First-principles data

Task: estimate the DD-RSH-CAM result for triclinic Ca3Al2O6 (space group P1, triclinic).
Answer: calculated DD-RSH-CAM minimum direct gap minus fundamental gap 0.34 eV

Q: What does DD-RSH-CAM with spin-orbit coupling give for InGeSe (space group R-3m)?
A: The calculated DD-RSH-CAM minimum direct gap minus fundamental gap is 0.00 eV.

Task: estimate the DD-RSH-CAM with spin-orbit coupling result for Ga5P3Se3 (space group Cc).
Answer: calculated DD-RSH-CAM minimum direct gap minus fundamental gap 0.00 eV

Task: estimate the DD-RSH-CAM with spin-orbit coupling result for scheelite-type YAsO4 (space group I41/a, tetragonal).
Answer: calculated DD-RSH-CAM minimum direct gap minus fundamental gap 0.00 eV

Q: What does DD-RSH-CAM with spin-orbit coupling give for orthorhombic AuInTe2 (space group Ibam, orthorhombic)?
A: The calculated DD-RSH-CAM minimum direct gap minus fundamental gap is 0.00 eV.

Q: What does DD-RSH-CAM with spin-orbit coupling give for monoclinic BaTe3O7 (space group P21/c, monoclinic)?
A: The calculated DD-RSH-CAM minimum direct gap minus fundamental gap is 0.04 eV.

Q: What does DD-RSH-CAM give for cubic Sc2Ti2O7 (space group Fd-3m, cubic)?
A: The calculated DD-RSH-CAM minimum direct gap minus fundamental gap is 0.07 eV.

Task: estimate the DD-RSH-CAM with spin-orbit coupling result for tetragonal Li2SrSiSe4 (space group I-42m, tetragonal).
Answer: calculated DD-RSH-CAM minimum direct gap minus fundamental gap 0.00 eV

Task: estimate the DD-RSH-CAM with spin-orbit coupling result for CuMg2GaSe4 (space group I-4).
Answer: calculated DD-RSH-CAM minimum direct gap minus fundamental gap 0.00 eV

Q: What does DD-RSH-CAM with spin-orbit coupling give for pyrite-type GeN2 (space group Pa-3, cubic)?
A: The calculated DD-RSH-CAM minimum direct gap minus fundamental gap is 0.50 eV.

Q: What does DD-RSH-CAM with spin-orbit coupling give for rhombohedral K3Cu(CN)4 (space group R3c, rhombohedral)?
A: The calculated DD-RSH-CAM minimum direct gap minus fundamental gap is 0.00 eV.

Q: What does DD-RSH-CAM with spin-orbit coupling give for orthorhombic BaBe2Si2O7 (space group Pmn21, orthorhombic)?
A: The calculated DD-RSH-CAM minimum direct gap minus fundamental gap is 0.34 eV.

Q: What does DD-RSH-CAM give for langbeinite-type K2Mg2Be3F12?
A: The calculated DD-RSH-CAM minimum direct gap minus fundamental gap is 0.02 eV.

Q: What does DD-RSH-CAM with spin-orbit coupling give for rhombohedral La2SeF4 (space group R-3m, rhombohedral)?
A: The calculated DD-RSH-CAM minimum direct gap minus fundamental gap is 0.00 eV.

Q: What does DD-RSH-CAM with spin-orbit coupling give for hexagonal SrCaP2 (space group P-62m, hexagonal)?
A: The calculated DD-RSH-CAM minimum direct gap minus fundamental gap is 0.82 eV.

Task: estimate the DD-RSH-CAM with spin-orbit coupling result for monoclinic CaCd2Se3 (space group Cc, monoclinic).
Answer: calculated DD-RSH-CAM minimum direct gap minus fundamental gap 0.00 eV

Task: estimate the DD-RSH-CAM with spin-orbit coupling result for monoclinic Pb2CdTeO6 (space group C2/c, monoclinic).
Answer: calculated DD-RSH-CAM minimum direct gap minus fundamental gap 0.54 eV

Q: What does DD-RSH-CAM with spin-orbit coupling give for BaNb2O6 (space group Pbam)?
A: The calculated DD-RSH-CAM minimum direct gap minus fundamental gap is 0.55 eV.

Task: estimate the DD-RSH-CAM with spin-orbit coupling result for Be2Si2As3P (space group C2).
Answer: calculated DD-RSH-CAM minimum direct gap minus fundamental gap 0.06 eV

Task: estimate the DD-RSH-CAM with spin-orbit coupling result for monoclinic AsSe2 (space group C2, monoclinic).
Answer: calculated DD-RSH-CAM minimum direct gap minus fundamental gap 0.22 eV

Task: estimate the DD-RSH-CAM with spin-orbit coupling result for orthorhombic CdAlSbS (space group Pmn21, orthorhombic).
Answer: calculated DD-RSH-CAM minimum direct gap minus fundamental gap 0.00 eV

Task: estimate the DD-RSH-CAM with spin-orbit coupling result for Y3GaO6 (space group Cmc21).
Answer: calculated DD-RSH-CAM minimum direct gap minus fundamental gap 0.12 eV

Q: What does DD-RSH-CAM with spin-orbit coupling give for La3BiO7 (space group Cmcm)?
A: The calculated DD-RSH-CAM minimum direct gap minus fundamental gap is 0.22 eV.

Q: What does DD-RSH-CAM with spin-orbit coupling give for LaCuOTe (space group P4/nmm)?
A: The calculated DD-RSH-CAM minimum direct gap minus fundamental gap is 0.00 eV.